Within PBEsol, NaPSe$_3$ (P-1) is found to have a bulk modulus of 17 GPa.
La5CuBi3 (P63/mcm) was studied in BLYP, where its density of states within about 0.4 eV of the Fermi level equals 1.107 states/eV per atom.